Sr2Zn3In (space group Cm, monoclinic) by DFT-r2SCAN => resistivity × MFP, worst axis 34.6 ×10⁻¹⁶ Ω m²
ordered TiGa0.5Al2.5 (space group Pbam, orthorhombic) by DFT-r2SCAN => resistivity × MFP, worst axis 12.1 ×10⁻¹⁶ Ω m²
Sc2RuZn3 (space group P6_3/mmc, hexagonal) by DFT-r2SCAN => resistivity × MFP, worst axis 14.2 ×10⁻¹⁶ Ω m²
InZrTe2 (space group P-3m1, trigonal) by r2SCAN+rVV10 => resistivity × MFP, worst axis 39.2 ×10⁻¹⁶ Ω m²
La2IrSn2 (space group C2/m) by DFT-r2SCAN => resistivity × MFP, worst axis 70.7 ×10⁻¹⁶ Ω m²
Ti2NbZnN (space group P4/mmm) by DFT-r2SCAN => resistivity × MFP, worst axis 42.6 ×10⁻¹⁶ Ω m²
Ba3Au2Bi2 (space group C2/m, monoclinic) by r2SCAN+rVV10 => resistivity × MFP, worst axis 107 ×10⁻¹⁶ Ω m²
Y3Pd2Si4 (space group C2/m, monoclinic) by DFT-r2SCAN => resistivity × MFP, worst axis 39.8 ×10⁻¹⁶ Ω m²
ErFe4Ge2 (space group Pnnm, orthorhombic) by DFT-r2SCAN => resistivity × MFP, worst axis 22.5 ×10⁻¹⁶ Ω m², spin polarization P of the electric current 44 %
YMg2Ag4Zn (space group R-3m) by DFT-r2SCAN => resistivity × MFP, worst axis 11.6 ×10⁻¹⁶ Ω m²
Hf5P6 (space group C2/m) by DFT-r2SCAN => resistivity × MFP, worst axis 20.3 ×10⁻¹⁶ Ω m²
Mn3Pt4Ga (space group I4/mmm, tetragonal) by DFT-r2SCAN => resistivity × MFP, worst axis 25.3 ×10⁻¹⁶ Ω m²